Simulation summary

orthorhombic YHf2Zr (Pmm2, #25), +2.4% strain applied along the [001] axis; revPBE; mean density of states in a window of roughly ±0.2 eV centred on EF: 0.905 states/eV per atom; avg. Fermi velocity vF: 2.692 10⁵ m/s; strain energy Es: 4.692 meV per atom; σ_uniaxial (tensile > 0): 2.456 GPa
Mn3NiN (Pm-3m), +1.5% uniaxial strain along [001]; r2SCAN; mean density of states in a window of roughly ±0.2 eV centred on EF: 0.602 states/eV per atom; degree of spin polarisation around EF: 20.02 %; max. atomic spin moment ms: 3.232 μB
MnP-type PdSi, biaxially strained by +1.5% in the (001) plane, cell otherwise fixed; rev-vdW-DF2; mean density of states in a window of roughly ±0.2 eV centred on EF: 0.293 states/eV per atom
trigonal CdHgAsBr (P3m1, #156); LDA; mean density of states in a window of roughly ±0.2 eV centred on EF: 0.129 states/eV per atom
tetragonal ZnGeSn2N4 (I-4, #82), under biaxial strain of -2.4% in the (001) plane; TPSS; mean density of states in a window of roughly ±0.2 eV centred on EF: 0.221 states/eV per atom
rhombohedral Zr2W3N5 (R-3m, #166); PBE; mean density of states in a window of roughly ±0.2 eV centred on EF: 0.520 states/eV per atom
rhombohedral Hf3CN (R3m, #160); SCAN; mean density of states in a window of roughly ±0.2 eV centred on EF: 0.549 states/eV per atom
trigonal Sn2S2SeTe (P3m1, #156), under biaxial strain of -2% in the (0001) plane; PBE+D3; mean density of states in a window of roughly ±0.2 eV centred on EF: 0.258 states/eV per atom; strain energy Es: 7.367 meV per atom; mean in-plane normal stress in the tension-positive convention: -2.187 GPa
fcc Cu; r2SCAN+SOC; mean density of states in a window of roughly ±0.2 eV centred on EF: 0.283 states/eV per atom; avg. Fermi velocity vF: 11.50 10⁵ m/s
orthorhombic TiW2 (Fmmm, #69); PBEsol; mean density of states in a window of roughly ±0.2 eV centred on EF: 0.981 states/eV per atom; avg. Fermi velocity vF: 4.657 10⁵ m/s; ħω_p (directional average): 6.861 eV; direction-averaged ρλ: 6.144 10⁻¹⁶ Ω m²
Heusler Cu2NiSn; LDA; mean density of states in a window of roughly ±0.2 eV centred on EF: 0.435 states/eV per atom; avg. Fermi velocity vF: 7.336 10⁵ m/s
orthorhombic RuCuAl4 (Cmmm, #65); LAK; mean density of states in a window of roughly ±0.2 eV centred on EF: 0.288 states/eV per atom
HfTiMoN3 (P3m1); r2SCAN; mean density of states in a window of roughly ±0.2 eV centred on EF: 0.508 states/eV per atom
orthorhombic IrPdSi2 (Pmn21, #31), under biaxial strain of +3% in the (001) plane; PBEsol; mean density of states in a window of roughly ±0.2 eV centred on EF: 0.187 states/eV per atom; strain energy Es: 25.01 meV per atom; mean in-plane normal stress in the tension-positive convention: 9.034 GPa
trigonal NbWSSe3 (P3m1, #156), under biaxial strain of -1% in the (0001) plane; r2SCAN+rVV10; mean density of states in a window of roughly ±0.2 eV centred on EF: 0.426 states/eV per atom
fcc Ti, +0.8% strain applied along the [110] axis; PBEsol; mean density of states in a window of roughly ±0.2 eV centred on EF: 1.659 states/eV per atom; avg. Fermi velocity vF: 3.535 10⁵ m/s; strain energy Es: 0.186 meV per atom; σ_uniaxial (tensile > 0): 0.876 GPa